* amorphous-phase InGaZnO₄, O atom (bonded to 3 In and 1 Ga; 3.23 Å from the defect) at an O vacancy with one H 2.3 Å away (charge -1; as H on metal; the missing O was bonded to 3 In and 1 Ga; the metals nearest to the vacant site are In at 1.9 Å, In at 1.9 Å, Ga at 2.1 Å, In at 2.6 Å and Ga at 3.6 Å): DFT (r2SCAN) (remark: such values missed their lab check; a learned potential made the glass; it may ionize in a larger cell; metals trap two of the electrons, and in HSE06 such forms are almost never as stable as charge +1) ¹⁷O quadrupole coupling C_Q (eQV_zz/h) 3.63 MHz, quadrupolar asymmetry parameter η_Q 0.54
* conversion of adsorbed N₂H₄ to adsorbed NH₂NH plus adsorbed hydrogen on Ru(10-15) covered beforehand by 1.2 DMBD per nm², 1.69 nm² cell, dmbd: 2,3-dimethylbutadiene: rev-vdW-DF2 (remark: this method missed its lab check on clean surfaces' barriers; any barrier to entering the layer is left out) transition-state energy referenced to the vapour-phase reactant -1.25 eV
* I* on Si-terminated TaSi₂(10-12) with CH₃O* preadsorbed at a coverage of 7.9 nm⁻², in-plane cell area 1.53 nm²: rev-vdW-DF2 (remark: the surface itself rearranges; the layer rearranges into a lower form than its reference; the layer has a lower arrangement that the search missed; the search may have missed a lower arrangement of the layer; may include a further rebuilding of the surface) shortest adsorbate-to-substrate I–Si bond distance 2.99 angstrom, shortest adsorbate-to-substrate I–Ta bond distance 3.03 angstrom
* Si₃H₈ on CoSi₂(111), Si-terminated, precovered with acac (3.4 nm⁻²), 1.49 nm² cell, acac: acetylacetonate: r2SCAN+rVV10//rev-vdW-DF2 (remark: the same calculation in rev-vdW-DF2 missed its lab check on clean surfaces; the layer has a lower arrangement that the search missed) chemisorption or physisorption energy (negative if bound) -0.34 eV
* W(CO)₆ on the unpassivated (10-10) face of wurtzite ZnO, molecularly adsorbed at 0.75 per nm²: r2SCAN+rVV10 shortest W(adsorbate)-Zn(surface) bond length 2.87 angstrom, shortest O(adsorbate)-Zn(surface) bond length 2.05 angstrom, shortest C(adsorbate)-O(surface) bond length 1.37 angstrom, largest change in W-C bond length on adsorption 0.195 angstrom, largest change in C-O bond length on adsorption 0.100 angstrom
* silicon-rich hydrogenated amorphous silicon nitride (SiN:H) with 13% H (modelled as Si52N56H16), reaction Si-H + HBr → Si-Br + H2 of one molecule with one Si-H bond, at one 1.5 Å bond picked for a low transition state and for a low product, with the attacked Si bonded to 1 H, 2 N and 1 Si, and the leaving H to 1 Si: r2SCAN on r2SCAN+rVV10 geometries (remark: barely checked against measurements; the glass is a bond-switching model; probably about 0.2 eV too low, to judge by coupled cluster on molecules) reaction barrier measured from the free molecule and the empty glass 0.35 eV, activation energy relative to the molecule's lowest-energy state next to the bond 0.32 eV
* CH3CH2O adsorbed on Mo(110) precovered with 1.8 CH2CHCHCH2 per nm², 1.12 nm² cell: rev-vdW-DF2 (remark: the layer has a lower arrangement that the search missed) net atoms-in-molecules (AIM) charge of the adsorbate -0.65 e, adsorption-induced work function change -0.36 eV, highest adsorbate normal-mode frequency (harmonic approximation) 3004 cm-1
* beta-Ga2O3 (C2/m), In on Ga's site next to interstitial O, charge -1, spin 1/2, on the Ga site with 6 O at a mean 2.00 Å, about C1 symmetry, nucleus: In with 7 O at 2.10 to 2.29 Å, part of the defect, 2.29 Å from the atom with the most spin: r2SCAN on HSE06 geometries (remark: this charge is never the stable one; the isotropic part lacks core polarization) A_iso(¹¹⁵In) -149 MHz, anisotropic ¹¹⁵In hyperfine interaction constant b (A∥ = a + 2b) -4.01 MHz
* gaseous SeF6, name: selenium hexafluoride: binary-encounter-Bethe (BEB) theory on G0W0 levels//ωB97X-D3(BJ) (remark: not checked against measurements) rate coefficient for ionization by electron impact (Maxwell–Boltzmann distribution, k_BT_e = 2 eV) 1.1e-17 m³/s, rate coefficient for ionization by electron impact (Maxwell–Boltzmann distribution, k_BT_e = 3 eV) 2.5e-16 m³/s, rate coefficient for ionization by electron impact (Maxwell–Boltzmann distribution, k_BT_e = 5 eV) 3.6e-15 m³/s, rate coefficient for ionization by electron impact (Maxwell–Boltzmann distribution, k_BT_e = 10 eV) 3.4e-14 m³/s
* bare Ag(111) surface, ordered monolayer of the phosphonic acid C18H39O3P (R-PO(OH)2 → RPO3* + H2, R = octadecyl), Γ = 3.47 molecules nm⁻², 1/cell: BEEF-vdW on rev-vdW-DF2 geometries (remark: this kind of calculation missed its lab check; such changes were mostly too negative) work function difference (coated minus uncoated) 0.39 eV
* 3C-silicon carbide, Ag-on-Si substitution, 3C polytype, charge +1, spin 1, about C3v symmetry, nucleus: C with 4 Si at 1.88 to 1.89 Å, 2.91 Å from the atom with the most spin, mean of 6 alike: hybrid DFT (HSE06) A_iso(¹³C) 6.95 MHz, axial component b of the carbon-13 hyperfine tensor (A∥ = a + 2b) 2.28 MHz, site spin magnetisation (Voronoi-cell integration) 0.040 electrons, site-projected net spin of s character (PAW sphere) 0.003 electrons, p-orbital spin population in the atom's PAW sphere 0.024 electrons
* cubic yttrium oxide (Ia-3), Zr-on-Y substitution, Y site with 6 O ligands, mean bond length 2.28 Å, net spin moment 0 μB when the charge is +1 and 1 μB when it is 0, metastable geometry at charge +1: hybrid DFT (HSE06) ΔQ in the one-dimensional configuration coordinate diagram (+1/0) 2.41 amu^½ Å, largest shift in atomic position between the relaxed +1 and 0 charge states 0.16 angstrom
* fluorinated (-111) facet of m-HfO₂ carrying 18.3 F per square nanometre, reaction Hf* + 4 F* + 4 SiBr4(g) → Hf vacancy + HfBr4(g) + 4 SiFBr3(g) at a top Hf atom (originally bonded to 6 F; already out on the surface, 6.3 Å from its lattice site), restructured surface, 1.31 nm² supercell: rev-vdW-DF2//r2SCAN+rVV10 (remark: r2SCAN+rVV10 missed its lab check on which materials etch; the surface has many rebuilt forms, and lower ones may exist; the surface is metastable, as it has a lower form) overall ΔE per removed atom 0.97 eV
* Ni3Si (Pm-3m), Au migration by the vacancy mechanism, on Ni's site, paired with a vacancy of Ni, rich limits set by the pure elements or spontaneous vacancies, ignoring other compounds: PBEsol on r2SCAN geometries (remark: the same calculation in r2SCAN missed its lab check; an upper bound; diffusion in real samples may be far faster) activation energy of diffusion with equilibrium vacancies, Ni-rich 2.64 eV, activation energy of diffusion with equilibrium vacancies, Si-rich 1.93 eV
* hydroxylated (0001) surface of α-Al₂O₃ with a bridging OH density of 15.3 nm⁻², Cl atom (in Cl5Ga2; bonded to 2 Ga) of the adsorbed product of the step O-H* + Ga2Cl6 → O-Ga2Cl5* + HCl, adsorbate coverage of 0.73 per nm²: HSE06 ΔSCF on r2SCAN+rVV10 geometries (remark: its lab check passed, but had no case like this; the product may have lower forms) binding energy E_b of the chlorine 2p3/2 level with respect to the vacuum level of the surface without adsorbates (calibrated to one measured line) 203.08 eV
* the reaction Ir(hfac)(CO)2* → Ir(CO)2* + hfac* on Ir(211) precovered with 2.2 B per nm², 1.82 nm² cell, hfac: hexafluoroacetylacetonate: harmonic transition-state theory on r2SCAN+rVV10//rev-vdW-DF2 (remark: the same calculation in rev-vdW-DF2 missed its lab check on clean surfaces' barriers; DFT didn't follow the whole path; may be too fast, as any rise to the separated fragments isn't counted) log10 of the forward rate constant in s⁻¹ at 200 °C 5.0, log10 of the forward rate constant in s⁻¹ at 300 °C 6.4, log10 of the forward rate constant in s⁻¹ at 400 °C 7.4, log10 of the reactive sticking coefficient at 300 °C 0.0